Formula; Symmetry; Case; Method; Electronic density of states near the Fermi level (within about 0.2 eV) [states/eV per atom]; Mean Fermi velocity ⟨vF⟩ [10⁵ m/s]; Near-EF spin polarization [%]; Largest single-site spin moment (m_max) [μB]
CoPt2Ni; Pmmm; -4.5% biaxial strain in the (001) plane; PBE; 1.238; 3.077; -37.52; 1.812